| Compound | Symmetry | System | Functional | Remark | Surface energy [J m-2] |
|---|---|---|---|---|---|
| (100)-oriented Au3InSn surface | #59 | film thickness 5.5 Å | r2SCAN meta-GGA | - | 0.64 |
| (11-20)-oriented BaInPt2 surface | #194 | film thickness 11.6 Å | HSE06 hybrid DFT | doubtful: it includes the strain energy of another functional's geometry | 0.85 |
| (001)-oriented SbScTe surface | #62 | film thickness 14.5 Å | BEEF-vdW | doubtful: it includes the strain energy of another functional's geometry | 0.48 |
| (100)-oriented BaPt2Zn4 surface | #136 | film thickness 7.9 Å | HSE06 hybrid DFT | doubtful: it includes the strain energy of another functional's geometry | 1.07 |
| (100)-oriented CdHg4STe4 surface | #44 | film thickness 9.0 Å | PET-OMat-S (machine-learned potential) | - | 0.11 |
| (110)-oriented Ga4RhSc5 surface | #123 | film thickness 4.7 Å | r2SCAN meta-GGA | - | 1.34 |
| (11-20)-oriented BCNa surface | #194 | film thickness 5.6 Å | PET-MAD-S 1.6 (machine-learned potential) | - | 1.58 |
| (100)-oriented Al2Ni surface | #139 | film thickness 6.0 Å | mBEEF | doubtful: it includes the strain energy of another functional's geometry | 1.60 |
| (010)-oriented BeCdHgTe3 surface | #8 | film thickness 10.9 Å | DFT (PBEsol) | - | 0.24 |
| (010)-oriented Cd3Se2Te surface | #9 | film thickness 3.8 Å | HSE06 hybrid DFT | - | 0.20 |
| (10-10)-oriented As2GaIn2Sb surface | #164 | film thickness 13.6 Å | DFT (PBEsol) | - | 0.66 |
| (100)-oriented Cu4MnPd4 surface | #139 | film thickness 7.9 Å | HISS | doubtful: it includes the strain energy of another functional's geometry | 1.72 |
| (001)-oriented AlNi4 surface | #74 | film thickness 5.9 Å | HSE06 hybrid DFT | doubtful: it includes the strain energy of another functional's geometry | 1.42 |
| (001)-oriented Al6CoGa2 surface | #71 | film thickness 18.7 Å | DFT-LDA | doubtful: it includes the strain energy of another functional's geometry | 1.07 |
| (10-10)-oriented Al3NiSc3Si2 surface | #189 | film thickness 11.3 Å | r2SCAN meta-GGA | - | 1.42 |
| (11-20)-oriented C2Ta3 surface | #166 | film thickness 7.8 Å | r2SCAN meta-GGA | - | 3.65 |